Computed values

Al-doped 4H-SiC (P6₃mc, 3.0×10²¹ cm⁻³, 6.25% of C sites substituted) (periodic supercell, dopant charge state q = 0, h site next to 4 Si, undoped r2SCAN cell parameters, site point group 3m, SOC not included) was studied in r2SCAN (remark: not checked against measurements; another form is close in energy, and other methods may prefer it), where its calculated mean energy of the lowest majority-spin impurity band in the gap (above the valence band edge) equals 0.45 eV, its calculated bottom of the lowest majority-spin impurity band in the gap (above the valence band edge) equals -0.24 eV, its calculated top of the lowest majority-spin impurity band in the gap (above the valence band edge) equals 1.06 eV, its occupation of the lowest majority-spin impurity-derived band between the VBM and CBM equals 100 %, its share on Al of the lowest majority-spin impurity band in the gap equals 20 % and its share on Al's neighbors of the lowest majority-spin impurity band in the gap equals 35 %.

Within r2SCAN, S-decorated O vacancy near the interface of amorphous Al2O3 on amorphous In3GaZn2O8 (a-Al2O3 side of interface 1, d = 0.4 Å) (remark: one site in one model; the passivant doesn't stay bonded at the defect; its depth differs with its charge; the same calculation in HSE06 missed its lab check) is found to have an ε(+4/+2) − E_VBM, a-In3GaZn2O8 of 0.47 eV.

Within r2SCAN, Cu_i in monoclinic hafnium oxide [P2_1/c] (q = -1) is found to have a mean QTAIM charge q(O) of 2 atoms 2.0 Å from the centre of the defect of -1.29 e, a mean QTAIM charge q(O) of 2 atoms 2.4 Å from the centre of the defect of -1.36 e, a Bader atomic charge at a single Hf site (distance to defect centre: 2.5 Å) of 2.46 e, a Hf QTAIM charge (single atom, 2.6 Å from the defect centre, lower-valued of 2 site types there) of 2.48 e, a Bader charge of one Hf atom 2.6 Å from the defect center (higher value of the 2 types at that distance) of 2.59 e and a mean QTAIM charge q(Hf) of 2 atoms 2.8 Å from the centre of the defect of 2.59 e.

Within r2SCAN+rVV10, the band of the antisymmetric C-H stretch of CH2 bonded to C and N (mixed with the symmetric C-H stretch of CH3 bonded to C; the higher in wavenumber of 2 such; one mode per cell) at the reacting site after the step O-H* + Hf(NEtMe)4 → O-Hf(NEtMe)3* + HNEtMe on α-cristobalite SiO2(101) with 4.9 single silanols per nm² (1.6 nm² cell) (remark: such values missed their lab check in r2SCAN+rVV10; the product may have lower forms) is found to have a harm. freq. of 3016 cm^-1 and an anharmonic frequency (Morse estimate) of 2884 cm^-1.

An In atom (bonded to 6 O at 2.04 to 2.63 Å) in amorphous mixed oxide of indium, gallium and zinc in the atomic proportions 3:1:2 (no defects, quench #4) was studied in HSE06 on r2SCAN geometries (remark: such values missed their lab check, which had only other elements; a learned potential made the glass; the sign means little, as η is near 1), where its ¹¹⁵In C_Q equals -157 MHz.

hydroxylated monoclinic ZrO2(-111) (4.5 bridging OH per nm²) with adsorbed C2H2 (undissociated, 0.75 molecules/nm²) was studied in HSE06-D3//r2SCAN+rVV10 (remark: not checked against measurements; a bond of the surface opens), where its Ead (negative values indicate attraction to the surface) equals -0.85 eV.

Within HSE06, O_i near the a-Al2O3/a-InGa3Zn2O8 interface (host a-InGa3Zn2O8, depth from interface 2: 1.6 Å, bonded neighbors: 1 O at q = +2, 2 Ga and 1 Zn at q = -2) (remark: one site in one model) is found to have a net magnetic moment (spin only) in charge state +1 of 1 μ_B, a nearest-neighbour distance of the O atom (O–O), q = +1 of 1.3 Å, a q_IAO(O), charge state +1 of -0.19 e and a largest atomic Hirshfeld spin population, on O, charge state +1 of 0.46 μ_B.

Within r2SCAN-D4//ωB97X-D3(BJ), the gas-phase dissociative ionization e⁻ + MoF5(SMe) → MoF5 + SMe⁺ + 2 e⁻ (remark: not checked against measurements) is found to have a 0 K thermochemical threshold energy of 10.81 eV.

Decohesion at a (0001) layer of titanium atoms substituting for cobalt in cobalt [P6_3/mmc] (1 Ti per 4 primitive in-plane unit cells (planar density 4.78 × 10¹⁴ cm⁻²), electrically neutral cell, fracture plane between layers initially 1.98 Å apart) was studied in r2SCAN on rescaled PBEsol geometries (remark: the same calculation in PBEsol missed its lab check), where its change in relaxed work of separation per Ti atom (bulk-to-surface segregation energy, negative if embrittling) equals -0.12 eV and its change in relaxed work of separation ΔW_sep/W_sep,0 relative to the pure crystal equals -2.0 %.

Within HSE06 ΔSCF, an O atom (bonded to 1 Si at 1.63 Å and 2 Hf at 2.20 to 2.26 Å; 2.9 Å from the defect's centre; 0.4 Å into the amorphous SiO2 from the SiO2/HfO2 interface nearest the channel's lower face) at interstitial O (charge -2; 0.8 Å into the amorphous HfO2 from the SiO2/HfO2 interface nearest the channel's lower face) in a stack of HfO2/SiO2 on Si(110) (remark: atoms' shifts narrowly missed their lab check; one small model of the interface; includes a wider rearrangement of the stack) is found to have an O 1s core-level shift relative to the mean binding energy inside the defect-free amorphous SiO2 on the channel's upper face of -1.27 eV.

Within PBE0-D3(BJ)//ωB97X-D3(BJ), the gas-phase bond fission of GeH2(C2H4) yielding GeH(C2H4) + H (remark: not checked against measurements) is found to have a BDE at 0 K of 2.77 eV.

the nitrogen–antimony neutral-atom pair in isolation (lowest electronic state found, unrestricted calculation) was studied in scalar-relativistic r2SCAN, where its net number of unpaired electrons at 1 Å equals 2, its net number of unpaired electrons at 1.1 Å equals 0.00, its net number of unpaired electrons at 1.2 Å equals 0.00, its net number of unpaired electrons at 1.3 Å equals 0.00, its net number of unpaired electrons at 1.4 Å equals 0.00 and its net number of unpaired electrons at 1.5 Å equals 0.00.

OH-terminated β-Ga2O3(010) (5.8 terminal and 5.8 bridging groups per nm²) with 4.4 HF adsorbed per nm² (lateral cell area of 1.37 nm²) was studied in r2SCAN+rVV10, where its broken back-bond count per simulation cell equals 0.0.

gaseous Nb(CH3O)5 (10 Pa in N2 diluent (100 Pa)) was studied in unimolecular rate theory on CCSD(T)//PBE0-D3(BJ) (remark: the same calculation in ωB97M-V missed its lab check on main-group rates; faster routes may be missing), where its log₁₀ of the overall single-step unimolecular decomposition rate (s⁻¹) at 100 °C equals -14.9, its log₁₀ of the overall single-step unimolecular decomposition rate (s⁻¹) at 200 °C equals -7.5, its log₁₀ of the overall single-step unimolecular decomposition rate (s⁻¹) at 300 °C equals -3.8, its log₁₀ of the overall single-step unimolecular decomposition rate (s⁻¹) at 400 °C equals -1.3 and its temperature needed for one-step unimolecular decomposition at a total rate of 0.01 s⁻¹ equals 370 °C.

Within r2SCAN+rVV10, wurtzite AlN with 33.3% In on the cation sublattice ((0001) film, -2% epitaxial strain, one Al32In16N48 SQS supercell) (remark: this method missed its lab check) is found to have an ε∞ perpendicular to c of 4.94 and an ion-clamped dielectric constant parallel to c of 5.24.

Within HSE06 on r2SCAN geometries, an In atom (bonded to 6 O; 2.74 Å from the defect) at interstitial H (charge +1; as a hydroxyl; nearest metals Ga at 2.5 Å, In at 2.7 Å, Ga at 2.9 Å, Ga at 3.2 Å and In at 3.2 Å) in amorphous indium-gallium oxide (3:1 In:Ga) (remark: such values missed their lab check, which had only other elements; a learned potential made the glass) is found to have a ¹¹⁵In C_Q of -182 MHz.

An O atom (bonded to 2 In and 1 Ga at 1.80 to 2.16 Å) in amorphous mixed oxide of indium, gallium and zinc in the atomic proportions 10:1:1 (no defects, quench #4) was studied in r2SCAN with semicore states (remark: such values missed their lab check; a learned potential made the glass), where its ¹⁷O quadrupole coupling constant (C_Q) equals 4.76 MHz.

Mo(110): cyclo[C(CH2CH3)CH2CH2CHCHCH]* → cyclo[C(CH2CH3)CH2CHCHCHCH]* + H* was studied in optB88-vdW//rev-vdW-DF2 (remark: not checked against measurements), where its ΔE_rxn (species adsorbed separately) equals -0.48 eV.

thermal ALD of CoSi2 on Si-terminated CoSi2(111) from Co(CH2CHCH2)(CO)3, then Si3H8 (doses: 10 Pa for 2 s then 100 Pa for 10 s, with 5 s purges) was studied in a mean-field microkinetic model on RPBE//rev-vdW-DF2 (worse than guessing on published processes) (remark: this model missed its lab check; growth from the precursor alone may be false; the model has no sink for the precursor's carbon, so any that stays limits growth; no growth of CoSi2; that may be false, as this functional puts deposition too far uphill; not yet steady), where its net Co gain per ALD cycle at a substrate temperature of 400 °C equals 0.00 atoms/nm² and its net Si gain per ALD cycle at a substrate temperature of 400 °C equals 0.028 atoms/nm².

Within HSE06+rVV10 on r2SCAN+rVV10 geometries, one palladium atom on a free-standing, defect-free hexagonal BN monolayer (initial adsorption site, periodic layer of 72 atoms per supercell) is found to have an ε_HOMO relative to E_vac on the atom's side of -5.28 eV and a LUMO level, with the atom-side vacuum level as zero of -2.15 eV.

the gas-phase ion-pair formation e⁻ + Cu(OMe)2 → Cu(OMe)⁻ + OCH3⁺ (rearranged) + e⁻ was studied in r2SCAN-D4//ωB97X-D3(BJ) (remark: not checked against measurements; the double hybrid and the other functionals disagree), where its 0 K thermochemical threshold energy equals 9.22 eV.

Within r2SCAN, an O atom (bonded to 4 In; 3.90 Å from the defect) at an O vacancy holding two H (charge 0; as two H on metals; the missing O was bonded to 4 In; nearest metals In at 1.8 Å, In at 2.4 Å, In at 2.5 Å, In at 3.1 Å and In at 3.7 Å) in amorphous In2O3 (remark: such values missed their lab check; a learned potential made the glass) is found to have a ¹⁷O quadrupole coupling constant (C_Q) of -2.57 MHz and a η (EFG) of 0.86.

CH2NC on the Ni/Si-terminated (111) surface of NiSi was studied in optB88-vdW//rev-vdW-DF2 (remark: the same calculation in rev-vdW-DF2 missed its lab check), where its ΔE_form with CH4, NH3 and H2 gases as the energy reference equals 2.64 eV.

L21 InCu2Lu was studied in RPBE (remark: not checked against measurements), where its squared free-carrier (Drude) plasma energy equals 27.0 eV².